Computed values

| Compound | Space group | Case | measured | Method | Ionization energy [eV] |
|---|---|---|---|---|---|
| rhombohedral Bi6TeO12 | R-3, rhombohedral | (11-20) slab | - | r2SCAN | 5.26 |
| KBiF4 | Pnma | (111) surface | - | r2SCAN | 7.29 |
| trigonal Cs2WO3S | P-3, trigonal | (0001) slab | - | r2SCAN | 4.08 |
| orthorhombic BeGaAsTe | Pna21, orthorhombic | (110) slab | - | r2SCAN+rVV10 | 5.40 |
| monoclinic SrPt4P6 | C2/c, monoclinic | (010) slab | - | r2SCAN | 4.43 |
| monoclinic GaS | P2/m, monoclinic | (001) slab | GaS (P63/mmc): ionisation energy = 6.5 eV | r2SCAN+rVV10 | 6.12 |
| calcium-ferrite-type CaGa2O4 | Pnma | (100) surface | - | r2SCAN | 4.36 |
| monoclinic Li2MgTa2Nb2O8 | P2/m, monoclinic | (001) slab | - | r2SCAN | 1.51 |
| orthorhombic Cs2ZrBi2 | Ibam, orthorhombic | (010) slab | - | r2SCAN | 2.38 |
| FeNbO4 | Pmmn | (010) surface | - | r2SCAN+U | 7.60 |
| BaSnF6 | R-3 | (11-20) surface | - | r2SCAN | 9.68 |
| rhombohedral MoBO3 | R-3c, rhombohedral | (10-14) slab | - | r2SCAN | 4.62 |
| trigonal LiSr6CoTa4O18 | P-3, trigonal | (0001) slab, NSP calculation | - | r2SCAN+rVV10 | 4.30 |
| rhombohedral Bi2SeS2 | R-3m, rhombohedral | (0001) slab | - | r2SCAN+rVV10 | 6.40 |
| trigonal CdBe5Se6 | P31m, trigonal | (10-10) slab | - | r2SCAN | 6.36 |
| Hg2WO4 | C2/c | (010) surface | - | r2SCAN | 7.09 |